DFT results

According to r2SCAN molecular dynamics, the recoil ejection of Ti from the surface of initially bare TiN(100), then modified (N replaced by O: 8.4 per nm²) (kick along the outward normal to the Ti atom, which has 2 Ti-N and 3 Ti-O bonds to the surface and lies 0.36 Å below the highest atom, 0.71 nm² cell at 0 K, one trajectory after a recoil of 6.922 eV) has a rise of the Ti (at 10.02 fs) of 0.52 Å, a rise of the Ti (at 21.41 fs) of 1.05 Å, a rise of the Ti (at 34.43 fs) of 1.58 Å, a rise of the Ti (at 47.39 fs) of 2.02 Å, a rise of the Ti (at 67.04 fs) of 2.57 Å and a rise of the Ti (at 86.69 fs) of 3.01 Å.